formula & symmetry & case & theory & ΔE_f [eV] \\
\hline
Ga₂Al₃O₈ & C2/m & Va_O⁰ center, O-rich limit & PBEsol & -0.34 \\
NdAsO4 & P21/c & neutral O vacancy, O-rich & r2SCAN & 2.67 \\
Cd2Ti3O8 & C2/m & neutral O vacancy, O-rich & HSE06 & 4.53 \\
NaZnP & P4/nmm & neutral Zn vacancy, Zn-rich & r2SCAN & 1.44 \\